Calculated properties

GGA-PBE run on Sr2RuTaO6 [P4/mmm] (remark: doubtful) finished: spin polarization around the Fermi energy = -44.98 %
GGA-PBEsol run on SrBeTiPb2 [P4/nmm] finished: spin polarization around the Fermi energy = -11.33 %
GGA-PBE run on LaMnCrIr2As12 [P-1] (remark: doubtful: the average over energy may be far from the value at the Fermi level itself, and can even change the other way) finished: spin polarization around the Fermi energy = -61.76 %
DFT-LDA run on CuNi7C2 [P4/mmm] finished: spin polarization around the Fermi energy = -14.93 %
GGA-PBE run on Sr2MnFeO6 [Fm-3m], at 7.5 GPa (remark: doubtful) finished: spin polarization around the Fermi energy = 42.88 %
GGA-PBEsol run on Hf3V2 [P3m1] finished: spin polarization around the Fermi energy = 24.67 %
GGA-PBEsol run on Li2TiMoO4 [P-6m2] finished: spin polarization around the Fermi energy = -33.41 %
GGA-PBEsol run on KCuVN2 [P-4m2], -1.5% biaxial strain in the (001) plane, other dimensions held (remark: doubtful) finished: spin polarization around the Fermi energy = 8.21 %, maximum spin magnetic moment on a single atom = 0.634 μ_B
PBE+D3(BJ) run on WMo2ReSe8 [P-6m2], +2% biaxial strain in the (0001) plane, other dimensions held finished: spin polarization around the Fermi energy = 19.53 %, maximum spin magnetic moment on a single atom = 0.429 μ_B, E(ε) − E(0) = 6.900 meV/atom, mean biaxial stress (tension positive) = 3.107 GPa
optB88-vdW run on MoVS4 [P-6m2], on the lattice of MoVSe4 finished: spin polarization around the Fermi energy = -48.73 %, maximum spin magnetic moment on a single atom = 0.952 μ_B
WC run on La2RuVO6 [P4/mmm] finished: spin polarization around the Fermi energy = 64.61 %
PBE+D3(BJ) run on SiTiN2F2 [Cmmm], on the lattice of SiGeN2F2 finished: spin polarization around the Fermi energy = 4.09 %
GGA-PBE run on CoCdO3 [R-3] (remark: doubtful: differences from other cells or methods may come from unequal k-meshes, smearings or other settings) finished: spin polarization around the Fermi energy = -80.89 %
GGA-PBEsol run on PFeO3 [P4mm], at 5 GPa finished: spin polarization around the Fermi energy = -18.94 %, maximum spin magnetic moment on a single atom = 3.654 μ_B
LAK run on Mg2VO4 [Fd-3m], spins ferromagnetic (remark: doubtful) finished: spin polarization around the Fermi energy = 100 %
GGA-PBE run on ordered Na0.5Li0.5FeBi [P4mm] (remark: doubtful) finished: spin polarization around the Fermi energy = 13.55 %
r²SCAN run on GdFe2Ge2 [I4/mmm] (remark: doubtful) finished: spin polarization around the Fermi energy = -46.56 %
GGA-PBEsol run on Co2Pd2Mn [R3m], -1.2% biaxial strain in the (0001) plane finished: spin polarization around the Fermi energy = -24.53 %, mean biaxial stress (tension positive) = -3.861 GPa
GGA-PBEsol run on HfVTi2O8 [Cmm2], -0.5% biaxial strain in the (100) plane (remark: doubtful) finished: spin polarization around the Fermi energy = 93.13 %
GGA-PBE run on ordered Sr0.5Ca0.5MnBi2 [P4mm], -2.4% uniaxial strain along [100] (remark: not the ground state) finished: spin polarization around the Fermi energy = -28.32 %, maximum spin magnetic moment on a single atom = 3.782 μ_B, E(ε) − E(0) = 3.056 meV/atom, uniaxial stress (tension positive) = -1.279 GPa
GGA-PBEsol run on Bi2RuFeO6 [R3], +1% biaxial strain in the (0001) plane finished: spin polarization around the Fermi energy = 20.15 %, maximum spin magnetic moment on a single atom = 3.605 μ_B, E(ε) − E(0) = 1.710 meV/atom, mean biaxial stress (tension positive) = 2.441 GPa
GGA-PBEsol run on SbVSe4, nanosheet, +0.8% uniaxial strain in its plane, at right angles to a shortest lattice vector (remark: doubtful) finished: spin polarization around the Fermi energy = 37.88 %
TPSS run on LaVO3 [Pm-3m], on the lattice of NdVO3 (remark: doubtful) finished: spin polarization around the Fermi energy = 71.38 %, maximum spin magnetic moment on a single atom = 1.545 μ_B [experiment: unstrained LaVO3 (distorted perovskite): ordered moment = 1.3 μB (for V, 4.2 K, neutron diffraction)]
vdW-DF run on Li2FeO3 [C2/m], -2% biaxial strain in the (001) plane (remark: doubtful: the average over energy may be far from the value at the Fermi level itself, and can even change the other way) finished: spin polarization around the Fermi energy = -99.86 %
WC run on CaCu5-type YNi5 (remark: doubtful: the smearing may have much effect on the result) finished: spin polarization around the Fermi energy = -6.84 %, maximum spin magnetic moment on a single atom = 0.179 μ_B
GGA-PBE run on Sr2Fe2OS2F2 [I4/mmm] (remark: doubtful) finished: spin polarization around the Fermi energy = -45.60 %
LAK run on La2MoN2O2 [P-6m2] (remark: doubtful) finished: spin polarization around the Fermi energy = 15.46 %
GGA-PBE run on Sr2ZrIrO6 [P4/mmm] finished: spin polarization around the Fermi energy = -9.94 %
AM05+U run on KLaV2O6 [P4/mmm] (remark: doubtful) finished: spin polarization around the Fermi energy = 100 %
PW91 run on BeCo [Pm-3m] (remark: doubtful) finished: spin polarization around the Fermi energy = -44.34 %
GGA-PBEsol run on MnFePtPd [Cmmm] finished: spin polarization around the Fermi energy = -45.10 %, maximum spin magnetic moment on a single atom = 3.490 μ_B
GGA-PBE run on ordered Ba0.5Sr0.5RuO3 [P4/mmm], -4.5% biaxial strain in the (001) plane (remark: doubtful) finished: spin polarization around the Fermi energy = 21.89 %, maximum spin magnetic moment on a single atom = 0.530 μ_B